DFT results

crystal  space group  theory  single-crystal elastic constant C44 [GPa]  ν_VRH  aggregate compressional wave velocity VP [km/s]  shear sound speed (polycrystalline) [km/s]  Debye temperature ΘD from the average sound velocity [K]
Ru₄MoHf₅  P4/mmm  PET-OMat-S (machine-learned potential)  69.48  0.301  4.732  2.523  324.6